Computed values

r2SCAN gives O migration by the interstitial mechanism in IrSi (space group Pnma) (remark: not checked against measurements; one hop wasn't confirmed by a DFT saddle, so a barrier may be higher) a [010] migration barrier ΔE_mig without zero-point vibrational energy (ZPVE) of 0.33 eV and an Em along [010] (with ZPE) of 0.30 eV.